Simulation summary

We ran rev-vdW-DF2 on the band of the O-H stretch of OH bonded to Si (one mode per cell) at the reacting site before the step O-H* + O-MoCl4* → (O)2MoCl3* + HCl (earlier: MoCl5 binds at O-H and loses Cl as HCl) on amorphous SiO2 surface model (OH coverage = 4.1 nm⁻²) (1.5 nm² cell) (remark: not checked against measurements; one small patch, and a learned potential made the glass) and found that its infrared intensity (per cell, field normal to the surface) is 55 km/mol.
When SiH2F(ads) → SiH2(ads) + F(ads) on the Mo(111) surface is calculated with harmonic transition-state theory on RPBE//rev-vdW-DF2, the log10 of the forward rate constant in s⁻¹ (200 °C) is 9.7, the log10 of the forward rate constant in s⁻¹ (300 °C) is 10.3, the log10 of the forward rate constant in s⁻¹ (400 °C) is 10.7 and the log10 of the backward rate constant in s⁻¹ (300 °C, per site at unit coverages) is 6.8.
When orthorhombic Pca2₁ HfO2 (clamped to the polar phase's (001) plane at +3% biaxial strain, in its own lowest orientation) is calculated with r²SCAN+rVV10 (remark: not checked against measurements), the theoretical band gap is 4.89 eV.
When an In atom (bonded to 6 O; 3.28 Å from the defect) at interstitial H (charge +1; as a hydroxyl; nearest metals Ga at 2.4 Å, In at 2.6 Å, In at 2.8 Å, Zn at 2.9 Å and Ga at 3.1 Å) in InGaZnO4 (amorphous, quench rate = 270 K/ps) is calculated with LAK on r²SCAN geometries (remark: such values missed their lab check, which had only other elements; a learned potential made the glass), the quadrupole coupling C_Q of ¹¹⁵In is 158 MHz.
When the reaction AsH3(g) + H* → AsH2* + H2(g) (exchange with a surface group; the two bonds swap partners) at a surface Si atom at a step's edge on H-terminated Si(001)-(2×1) stepped surface whose SB step edges are not rebonded (4.73 nm² cell) is calculated with rev-vdW-DF2//r²SCAN+rVV10 (remark: not checked against measurements), the adsorption energy before reaction (negative if bound) is -0.21 eV, the reaction energy (from the separated reactants to the separated products) is -0.31 eV, the reaction energy (from the separated reactants to the adsorbed products, before desorption) is -0.35 eV and the desorption energy of the gaseous product is 0.04 eV.
We ran CCSD(T)//ωB97X-D3(BJ) on gaseous Co(EtCp) (name: (ethylcyclopentadienyl)cobalt) and found that its vertical ionization energy is 6.61 eV and its adiabatic ionization energy is 6.59 eV.
When the reaction COOH* → COH* + O* on Ru(10-15) is calculated with harmonic transition-state theory on rev-vdW-DF2 (remark: this method missed its lab check on barriers), the log10 of the forward rate constant in s⁻¹ (200 °C) is 2.8, the log10 of the forward rate constant in s⁻¹ (300 °C) is 4.4, the log10 of the forward rate constant in s⁻¹ (400 °C) is 5.6 and the log10 of the backward rate constant in s⁻¹ (300 °C, per site at unit coverages) is -1.4.
When As on N's site in beta-Si3N4 (space group P63/m) (charge 0, on the N site with 3 Si at 1.73 to 1.74 Å, atom: Si with 3 N at 1.72 to 1.75 Å and 1 As at 2.19 Å, 2.2 Å from the defect) is calculated with HSE06 ΔSCF on r²SCAN geometries (remark: such values missed their lab check; the frozen core may make Si's shifts 10 to 20% too large), the core-level Si 2p binding-energy shift (relative to the perfect crystal) is -0.73 eV.